Calculated properties

## bare Ru(0001), surface Ru atom (bonded to H and 9 Ru; level with the adsorbate-free surface's top heavy atom) beside intact adsorbed Pt(MeCp)Me3, coverage 0.99 per nm²
r2SCAN+rVV10 results
remark: partly dissociated, with a bond stretched by over 18%; at best metastable, as a reacted form is lower
bond length Ru-H: 2.00 Å
shortest bond length Ru-Ru: 2.58 Å
longest bond length Ru-Ru: 2.74 Å